DFT results

According to SevenNet-0 (machine-learned potential), Nb2Cr2CN (P4mm) has an E_form of -0.6 eV/atom.
According to SevenNet-0 (machine-learned potential), K2Na3Ag3Se4 (Cm) has an E_form of -0.8 eV/atom.
According to PBEsol, Pb3GeSi8 (Cm) has an E_form of 0.3 eV/atom.
According to r2SCAN, α-quartz germanium dioxide has an E_form of -1.7 eV/atom. Experimentally, it has a formation enthalpy of -132.6 kcal/mol, or -1.917 eV/atom (hexagonal).
At the PET-OMAD-S+D3(BJ) (machine-learned potential) level, In₂SeS (Cm) shows an E_form of -0.5 eV/atom.
At the MACE-MPA-0 (machine-learned potential) level, Ca₄SeS₃O₁₂ (Pm) shows an E_form of -2.2 eV/atom.
According to PBE, Hf3Ti3NiAl2 (Amm2) (remark: doubtful: it includes the strain energy of another functional's geometry) has an E_form of -0.3 eV/atom.
At the LDA level, Ni₂InSb (Pmn2₁) (remark: doubtful: it includes the strain energy of another functional's geometry) shows an E_form of -0.1 eV/atom.